Calculated properties

According to r2SCAN+D3(BJ), Bi5SbSe2Te7 in P3m1 (+0.5% biaxial strain in the (0001) plane) has a strain energy E$_{s}$ of 0.377 meV/atom and an average in-plane stress (σ$_{xx}$ + σ$_{yy}$)/2 (tensile > 0) of 0.363 GPa.
At the MACE-MPA-0 (machine-learned potential) level, an atomically thin sheet of W$_{3}$MoS$_{8}$ (in-plane uniaxial ε = +2%, ⊥ shortest lattice translation) shows a strain energy E$_{s}$ of 4.890 meV/atom and a uniaxial stress (tension positive) of 2.612 N/m.